Computed values

1. gas-phase reaction MoF4 → MoF3 + F: a collision-limit estimate on ωB97M-V//PBE0-D3(BJ) (remark: not checked against measurements) log10 of an upper bound on the high-pressure rate constant in s⁻¹ (200 °C) -31.2, log10 of an upper bound on the high-pressure rate constant in s⁻¹ (300 °C) -22.8, log10 of an upper bound on the high-pressure rate constant in s⁻¹ (400 °C) -16.9
2. amorphous Al2O3 film surface with an areal OH density of 7.2/nm², reaction O-[C3H9Si]* + HfCl4 → O-HfCl3* + [C3H9Si]Cl at a full inhibitor layer of (dimethylamino)trimethylsilane (bound by SiMe3(NMe2) + H* → SiC3H9* + C2H7N; 2.7 per nm²), less one molecule per cell,, lateral cell area: 1.11 nm²: r2SCAN+rVV10 (remark: not checked against measurements; one patch of a glass that a learned potential made; the slab has a lower form) transition-state energy (relative to the separated reactants) -0.06 eV, activation barrier (from the adsorbed state) 1.77 eV, reaction energy (from the separated reactants to the adsorbed products) -1.42 eV, reaction energy (from the separated reactants to the separated products) -0.61 eV
3. reaction Ir(MeCp)(cod)* → Ir(cyclo[C(CH2)CHCHCHCH])(cod)* + H* on Ir(111) precovered with 1.2 (MeCp) per nm², 1.61 nm² cell, cod: 1,5-cyclooctadiene: harmonic transition-state theory on optB88-vdW//rev-vdW-DF2 (remark: the same calculation in rev-vdW-DF2 missed its lab check on clean surfaces' barriers; may be too fast, as any rise to the separated fragments isn't counted) log10 of the forward rate constant in s⁻¹ (200 °C) 2.2, log10 of the forward rate constant in s⁻¹ (300 °C) 4.0, log10 of the forward rate constant in s⁻¹ (400 °C) 5.3
4. amorphous InGaZnO4 of low density (4.75 g/cm³), In atom (bonded to 5 O; 3.81 Å from the defect) at an O vacancy holding one H (charge -1; as H on metal; the missing O was bonded to 3 In; nearest metals In at 1.6 Å, In at 1.9 Å, In at 2.1 Å, Zn at 3.0 Å and Zn at 3.3 Å): r2SCAN (remark: not checked against measurements; a learned potential made the glass; it may ionize in a larger cell; metals trap two of the electrons, and in HSE06 such forms are almost never as stable as charge +1; without the cell's charged background, about 0.2 eV higher per unit of positive charge; with the core hole its sign may differ) initial-state In 1s binding-energy shift (relative to its element's mean in the defect-free film) -0.12 eV, initial-state In 1s binding-energy shift (relative to the same atom without the defect) -0.04 eV
5. clean TiN(100) surface, chlorotrimethylsilane adsorbed, lateral cell area: 1.16 nm²: transition-state theory on optB88-vdW//r2SCAN+rVV10 (remark: not checked against measurements; its electronic state is in doubt) Arrhenius activation energy of molecular desorption (250 °C) 0.61 eV, log10 of the rate constant of molecular desorption in s⁻¹ (150 °C) 8.9, log10 of the rate constant of molecular desorption in s⁻¹ (250 °C) 10.3, log10 of the rate constant of molecular desorption in s⁻¹ (350 °C) 11.2, log10 of the rate constant of molecular desorption in s⁻¹ (450 °C) 11.9
6. monoclinic HfO2 (P21/c, No. 14), Li_{i} defect, net magnetization 1 μB (q = 0), 0 μB (q = -1): HISS (remark: one charge is never the lowest (negative U); such barriers missed their lab check, and real ones can be far lower) classical capture barrier from the configuration-coordinate curves (electron capture at charge 0) 0.07 eV, Marcus capture barrier (electron capture at charge 0) 0.07 eV
7. P42/nmc ZrO2 containing 6.25 cation% Gd, 3.12 cation% Ce and compensating vacancies on 1.56% of O sites, 0 GPa, Zr29Gd2CeO63 quasirandom supercell, single configuration: LDA (remark: the same calculation in r2SCAN+rVV10 missed its lab check) mean static permittivity (at fixed strain) 36.0, lowest principal static permittivity (at fixed strain) 25.2, middle principal static permittivity (at fixed strain) 37.4, highest principal static permittivity (at fixed strain) 45.4
8. Si(100)-(2×1) with two Cl atoms per dimer, one at each end, N atom (bonded to 3 C; one of 2 alike) of intact adsorbed 1,3-dimethylimidazol-2-ylidene, at a coverage of 0.85/nm²: PBEsol ΔSCF on r2SCAN+rVV10 geometries (remark: a bond of the surface opens; less sure, as electrons probably drifted into a level that the hole pulls down) core-level N 1s binding energy (from the vacuum level of the adsorbate-free surface, calibrated to one measured line) 406.78 eV
9. ZnSe, Mo_{i} defect: DD-RSH-CAM (remark: a lower state may be missing; this method missed its lab check on levels) emission width at 300 K (hole capture at charge +1) 0.30 eV
10. bare Cu(111) surface, reaction Hf(NMe2)4 → C8H23HfN4* + H* (by C-H scission; Hf(NMe2)4 = tetrakis(dimethylamido)hafnium) at a full inhibitor layer of CF3COOH (bound by CF3COOH → C2O2F3* + ½ H2; 6.1 per nm²), lateral cell area: 1.48 nm²: rev-vdW-DF2//r2SCAN+rVV10 (remark: not checked against measurements; a higher saddle may lie on the way; a surface atom is drawn up, over an unknown barrier; an unconfirmed saddle; the adsorbed precursor is ionized, so this holds only at about one per cell; the inhibitors move aside, over an unknown barrier) activation barrier (from the adsorbed state) 3.29 eV
11. aqueous Ge–O bond hydrolysis in the SiGe oxide cluster model Ge(OH)3-OSi(OH)3, extra explicit H2O: 3, medium: pure water, mechanism: associative: ωB97M-V/C-PCM//B3LYP-D4 (remark: this method missed its lab check; in ωB97M-V/SMD it lies below a neighboring minimum, so is no barrier from that side) Gibbs energy of the first transition state relative to the separated reactants (Ge-O forms, 25 °C) 15.4 kJ/mol, Gibbs energy of the second transition state relative to the separated reactants (2 H transfers, 25 °C) 51.0 kJ/mol, Gibbs energy of the third transition state relative to the separated reactants (H transfer, 25 °C) 47.4 kJ/mol
12. tellurantimony (Sb2Te3), H_{i} defect: DD-RSH-CAM (remark: a lower state may be missing; a charge may not be stable; a further charge may be stable; this method missed its lab check) highest stable charge 1 e, lowest stable charge -1 e
13. YNi4Si (Cmmm, No. 65), averaged over crystal orientations, single-crystalline, specularity p = 0, a axis shorter than b: r2SCAN + a Boltzmann size-effect model (remark: not checked against measurements; its bulk resistivity comes from a calculation that missed its lab check) thin-film resistivity at 295 K (5 nm thick) 26.9 μΩ cm, thin-film resistivity at 295 K (10 nm thick) 21.1 μΩ cm, thin-film resistivity at 295 K (20 nm thick) 18.1 μΩ cm, thin-film resistivity at 295 K (50 nm thick) 16.3 μΩ cm
14. amorphous mixed oxide of indium, gallium and zinc in the atomic proportions 1:4:1, H atom (neighbours Ga at 1.74 Å (which has 4 O), Ga at 1.81 Å (4 O); nearest O at 2.44 and 2.44 Å) at an O vacancy holding one H (charge 0; as H on metal; the missing O was bonded to 3 Ga; nearest metals Ga at 1.8 Å, Ga at 2.0 Å, Ga at 2.3 Å, In at 2.9 Å and Zn at 3.1 Å): r2SCAN (remark: not checked against measurements; a learned potential made the glass; the structure isn't a minimum in HSE06; this form is never the stable one in HSE06) isotropic ¹H hyperfine coupling 11.4 MHz, principal ¹H hyperfine value (smallest in size) 9.7 MHz, principal ¹H hyperfine value (middle in size) 10.5 MHz, principal ¹H hyperfine value (largest in size) 14.1 MHz
15. gaseous Ga(OMe), name: methoxogallium: r2SCAN-D4//ωB97X-D3(BJ) (remark: not checked against measurements) vertical ionization energy 9.15 eV, adiabatic ionization energy 8.95 eV
16. Ru (P63/mmc, No. 194), uniaxial tension along [0001] superimposed on a constant hydrostatic pressure of 4 GPa, other stress components relaxed, stress and strain relative to the hydrostatic state: r2SCAN (remark: past the first instability in r2SCAN) lowest phonon frequency (over a small supercell's wavevectors without the translations, negative if imaginary, at 10% tensile strain) -2.92 THz, lowest phonon frequency (over a small supercell's wavevectors without the translations, negative if imaginary, at 15% tensile strain) -4.62 THz
17. a-Si3N4 slab terminated by NH2 (4.3 nm⁻²) and NH (4.3 nm⁻²), reaction NH2* + nPrCOOH → C4H7O2* + NH3 (nPrCOOH = butanoic acid), 1.16 nm² slab cell, gas phase at 10 Pa: transition-state theory on rev-vdW-DF2//r2SCAN+rVV10 (remark: this method missed its lab check on sticking probabilities; its edge-sharing tetrahedra may be unusually reactive; one patch of a glass that a learned potential made; the slab has a lower form) log10 of the net rate per site in s⁻¹, ignoring competing reactions (150 °C) -0.6, log10 of the net rate per site in s⁻¹, ignoring competing reactions (250 °C) -0.7, log10 of the net rate per site in s⁻¹, ignoring competing reactions (350 °C) -0.7, log10 of the net rate per site in s⁻¹, ignoring competing reactions (450 °C) -0.7
18. 2H-WS2, nearest-neighbor N_{S}–v_{S} pair, 2H polytype, at the measured lattice, charge -1, atom: S with 3 W at 2.37 to 2.39 Å, 3.2 Å from the defect: r2SCAN ΔSCF (remark: such values missed their lab check, which had only other elements) core-level S 2p binding-energy shift (relative to the perfect crystal) -0.56 eV, initial-state part of the S 2p shift (relative to the perfect crystal) -0.59 eV, final-state (screening) part of the S 2p shift (relative to the perfect crystal) 0.03 eV
19. the gas-phase reaction InH2(NEt2) → InH2(NHEt) + C2H4: transition-state theory on r2SCAN-D4//PBE0-D3(BJ) (remark: not checked against measurements) log10 of the high-pressure rate constant in s⁻¹ (200 °C) -14.8, log10 of the high-pressure rate constant in s⁻¹ (300 °C) -9.9, log10 of the high-pressure rate constant in s⁻¹ (400 °C) -6.4
20. N2 adsorbed on Rh(111) already carrying 9.9 O adatoms per square nanometre, simulation cell of 1.01 nm² in the surface plane: rev-vdW-DF2 (remark: the search may have missed a lower arrangement of the layer) net Bader charge on the adsorbate 0.00 e, work function change on adsorption -0.03 eV, highest harmonic wavenumber of the adsorbate 2350 cm-1
21. amorphous In-Ga-Zn oxide (In:Ga:Zn = 5:1:6), O atom (bonded to 2 In and 2 Zn; 3.75 Å from the defect) at interstitial H (charge -1; as a hydroxyl; nearest metals Zn at 2.4 Å, Zn at 2.5 Å, Zn at 2.5 Å, Ga at 2.7 Å and In at 2.8 Å): r2SCAN (remark: such values missed their lab check; a learned potential made the glass; it may ionize in a larger cell; metals trap two of the electrons, and in HSE06 such forms are almost never as stable as charge +1; includes a lasting rearrangement of the glass) quadrupole coupling C_Q of ¹⁷O 1.49 MHz, field-gradient asymmetry η 0.55
22. water attack on cluster-modeled InP (In(OH)2(H2O)-PH2) with In-P bond rupture in aqueous solution, 1 further explicit water, in pure water, hydrolysis: DLPNO-CCSD(T)/CBS//B3LYP-D4 plus ωB97M-V/SMD solvation (remark: this method missed its lab check; the change with temperature is unreliable; the metal has fewer neighbors than in many solids, so may react far more easily than its film; the metal may hold too few waters; ωB97M-V's barriers on metals are below measured ones) log10 of the Eyring rate per bond in s⁻¹ (80 °C, in pure water) -3.8, log10 of the Eyring rate per bond in s⁻¹ (160 °C, in pure water) -2.1
23. MeCHO adsorbed on bare monoclinic WO3(001), coverage 0.92 per nm², intact: RPBE-D3//r2SCAN+rVV10 adsorption energy (negative if bound) -0.79 eV
24. fluorinated β-Ga2O3(010) with 11.6 F/nm², ligand transfer F* + TiCl4 → Cl* + TiFCl3, which hands Cl to a top Ga atom (originally bonded to 3 F and 2 O; already with 1 Cl in place of as many F), lateral cell area of 1.37 nm²: r2SCAN+rVV10 (remark: not checked against measurements; the ligand ends on another atom; the surface is metastable, as it has a lower form) reaction energy (from the separated reactants to the separated products) -0.54 eV, desorption energy of the gaseous product 0.89 eV